ordered InSe0.5S0.5 [P-3m1, trigonal], (0001) plane strained biaxially by +1%, remaining dimensions unchanged / PBE+D3(BJ) / electron band mass 0.09 m_e
PbZnS2 [Cm], -0.75% biaxial strain in the (010) plane / LDA / electron band mass 0.44 m_e
La4PO4Cl [C2/m, monoclinic], lattice fixed to that of Y4PO4Cl / PBE / electron band mass 0.57 m_e
BN [Fmm2, orthorhombic] / r2SCAN+rVV10 / electron band mass 0.45 m_e